Calculated properties

We ran r²SCAN on Sr₂ScSbO₆ [I4/m, no. 87] and found that its calculated electronic band gap is 4.5 eV.
When BaCaBi [P4/nmm, no. 129] is calculated with HSE, the calculated electronic band gap is 0.0 eV.
When MgPaI₆ [C2/m, no. 12] is calculated with HSE, the calculated electronic band gap is 2.9 eV.
When Cs₃K(TeO₃)₂ [P3̄m1, no. 164] is calculated with HSE, the calculated electronic band gap is 4.6 eV.
We ran HSE on Ce₂NiSe₄ [P2₁/m, no. 11] and found that its calculated electronic band gap is 0.0 eV.
We ran HSE on nickel phosphorus triselenide [C2/m, no. 12] and found that its calculated electronic band gap is 2.4 eV. Experiment gives NiPSe3 (C2/m) an optical gap of 1.2 eV.
When K₄P₂Se₆·4H₂O [Cmce, no. 64] is calculated with HSE, the calculated electronic band gap is 3.0 eV.
When Ca₂ZnMnO₅ [Cmc2₁, no. 36] is calculated with HSE, the calculated electronic band gap is 2.3 eV.
When Li₆CaCeO₆ [P3̄1c, no. 163] is calculated with HSE, the calculated electronic band gap is 4.5 eV.
When Bi₄Te₅Se [C2/m, no. 12] is calculated with HSE, the calculated electronic band gap is 0.1 eV.
When V₄S₉Br₄ [P4/nmm, no. 129] is calculated with HSE, the calculated electronic band gap is 1.6 eV.
When Sr4NTe2 [I4/mmm] is calculated with r2SCAN+rVV10, the calculated electronic band gap is 0.0 eV.
We ran HSE on Ba₂TiSeS₃ [Immm, no. 71] and found that its calculated electronic band gap is 0.4 eV.
We ran HSE on NaZn₄AsP₂ [R3̄m, no. 166] and found that its calculated electronic band gap is 1.1 eV.
When CaTiOsO₆ [C2, no. 5] is calculated with r²SCAN, the calculated electronic band gap is 0.3 eV.
When Rb₂TiW₃O₁₂ [C2, no. 5] is calculated with r²SCAN, the calculated electronic band gap is 3.3 eV.
We ran HSE on LaPd₂Bi [P6₃/mmc, no. 194] and found that its calculated electronic band gap is 0.0 eV.
When Cu₃Ga₃Te₄Se₂ [Cc, no. 9] is calculated with HSE, the calculated electronic band gap is 1.1 eV.
When Cu₂ZnTiS₄ [I4̄2m, no. 121] is calculated with r²SCAN, the calculated electronic band gap is 0.8 eV.
When Rb₂NaZnAs₂ [Ibam, no. 72] is calculated with HSE, the calculated electronic band gap is 0.0 eV.
When ScBr2Cl [C2/m] is calculated with HSE, the calculated electronic band gap is 4.1 eV.
We ran HSE on CaYBiSe4 [P2/m] and found that its calculated electronic band gap is 1.7 eV.
We ran HSE on CsMnF4·2H2O [C2/c] and found that its calculated electronic band gap is 4.1 eV.
When SrYRh₂Zn [Imm2, no. 44] is calculated with r²SCAN, the calculated electronic band gap is 0.0 eV.